Calculated properties

L12 CrPt$_{3}$ [Pm-3m, No. 221] by DFT-HSE06 => net magnetic moment μ 0.7 μB/atom [expt.: saturation moment per atom = 0.545 μB (Cu3Au type, 0 K, ordered state)]